DFT results

Formula	Case	Theory	Remark	Result
Se-substituted Si3Ge (P-4m2, 2.08% of Si atoms replaced, dopant density 7.5×10²⁰ cm⁻³)	ordered alloy, periodic array of neutral dopants, site beside 2 Si and 2 Ge, at the undoped r2SCAN lattice, site symmetry mm2, no spin-orbit coupling	HSE06 on r2SCAN geometries	not checked against measurements; another form is close in energy, and other methods may prefer it; its carriers are neither clearly free nor bound	Ec(0.33 of Γ→Z) − E_CBM in the undoped host 0.179 eV
Si3Ge (P-4m2) with Mn on 6.25% of the Ge sites (7.5×10²⁰ cm⁻³)	ordered alloy, periodic array of neutral dopants, at the undoped r2SCAN lattice, no spin-orbit coupling	LAK on r2SCAN geometries	not checked against measurements	Ec(0.33 of Γ→Z) − E_CBM in the undoped host 0.156 eV; variation with doping of Ec − E_CBM for the valley at 0.33 of the way from Γ to Z -0.038 eV